First-principles data

Formula; Symmetry; Case; Theory; Remark; Result
O interstitial near the interfaces of a HfO2/SiO2/Si(110) gate stack; -; 0.7 Å into the amorphous SiO2 from interface 3, the second interface of SiO2 with HfO2, bonded to 1 Hf + 1 O at charge 0, bonded to 3 Hf at charge -2; hybrid DFT (HSE06); "one site in one model; this method missed its lab check"; isotropic O-17 hyperfine coupling of the atom with the most spin (charge state -1) -54.3 MHz
Mg-doped, O-deficient tetragonal Hf0.5Zr0.5O2 (P42/nmc) with Mg on 3.12% of cation sites and compensating vacancies on 1.56% of O sites; -; on a (111) polar-phase template at -2% epitaxial strain, in its own energetically favored orientation, one Zr16Hf15MgO63 quasirandom configuration; DFT-PBEsol; "the same calculation in r2SCAN+rVV10 missed its lab check; the tetragonal cell is distorted, and is tetragonal only on average"; "mean static permittivity (at fixed strain) 32.1; static permittivity normal to the film (at fixed strain, with its fourfold axis at about 55° to the film's normal) 32.1; lowest principal static permittivity (at fixed strain) 19.3; middle principal static permittivity (at fixed strain) 37.0; highest principal static permittivity (at fixed strain) 40.0"
tetragonal molybdenum disilicide (MoSi2); I4/mmm; off-center Ar_Mo; RPBE + defect scattering theory; "not checked against measurements; only the initial slope, as a whole at.% may add far less; may not be converged with the cell's size"; residual resistivity in the dilute limit (averaged over directions) 169 μΩ cm per at.%
trigonal Pd2Al3; P-3m1; exchange of a host Pd atom with a neighboring Pd vacancy, hop length 4.3 Å, hop vector (0.33, 0.67, 0.69) in units of the lattice vectors a, b, c; LAK + a wind-force scattering model; "the same calculation in r2SCAN missed its lab check; its sign is often wrong in transition metals; the jump passes through an intermediate minimum"; electron-wind coefficient K, the wind's effective charge times the resistivity (negative if pushed along the electron flow) (current along the jump) -233 μΩ cm
germanium dangling bond back-bonded to three germanium atoms near the interface of GeO2 with Ge(001); -; 0.9 Å into the Ge from interface 1, total charge 0, reaction: Ge• + HF → Ge-F + H; r2SCAN + transition-state theory with a kT/h prefactor; "one path at one site in one model; a route with other bond changes is lower; may include a change elsewhere in the stack; not checked against measurements"; "log10 of the zero-point-corrected forward rate per second (at 125 °C) -7.0; log10 of the zero-point-corrected forward rate per second (at 400 °C) 1.3"
amorphous TiO2 with 4.1 OH per 100 Å² of surface; -; "reaction C4H10O3P* + H2 → BuPO3H2 + H* at a full inhibitor layer of butylphosphonic acid (bound by BuPO3H2 + OH* → PC4H10O3* + H2O; 3.4 per nm²), lateral cell area: 1.46 nm²"; r2SCAN+rVV10; one patch of a glass that a learned potential made; length of the new H-Ti bond in the product 1.73 Å
TS for inward diffusion of B at Mo(110); -; B at 1.8 at./nm², between its strongest binding sites 0 to 2.15 Å and 2.15 to 4.3 Å under the surface; rev-vdW-DF2; -; "vibrational frequency of B in the fixed host (lower of two modes across the path) 234 cm⁻¹; vibrational frequency of B in the fixed host (higher of two modes across the path) 649 cm⁻¹"
amorphous In-Ga-Zn oxide (In:Ga:Zn = 1:1:2); -; "In atom (neighbours O at 2.06, 2.10, 2.11, 2.17 and 2.17 Å; nearest metal Zn at 3.07 Å; 4.1 Å from the defect) at an O vacancy (charge +1; the missing O was bonded to 3 In and 1 Zn; nearest metals In at 2.0 Å, Zn at 2.0 Å, In at 2.4 Å, In at 2.8 Å and Zn at 3.7 Å)"; DFT (r2SCAN); "a learned potential made the glass; this form is never the stable one in HSE06"; "net s spin on the atom (in its PAW sphere) 0.006 electrons; net p spin on the atom (in its PAW sphere) 0.002 electrons; net d spin on the atom (in its PAW sphere) 0.001 electrons"